Computed values

Task: estimate the DFT (PBEsol) result for Mg3Zn3SeO5 (R32) (remark: doubtful: the cell and its end members may not have kept one structure).
Answer: E_mix (ref. MgZnO2 and MgZnSe2, both P-6m2) 153.9 meV per atom